Calculated properties

Within r2SCAN+U, TlMo6O17 (space group P-3m1) is found to have a Tl 6s orbital occupancy per atom of 1.9, a band center ε_6s − EF of occupied Tl states of -4.22 eV, a Tl 6p orbital occupancy per atom of 0.4, a band center ε_6p − EF of occupied Tl states of -5.02 eV, a Mo 4d orbital occupancy per atom of 3.5 and a band center ε_4d − EF of occupied Mo states of -5.90 eV.

Within r2SCAN+rVV10, AgHg2GaSe4 (space group I-42m) is found to have a ⟨V_Bader⟩(Ag) of 23.8 Å³, a ⟨V_Bader⟩(Hg) of 26.7 Å³, a ⟨V_Bader⟩(Ga) of 14.8 Å³ and a ⟨V_Bader⟩(Se) of 30.4 Å³.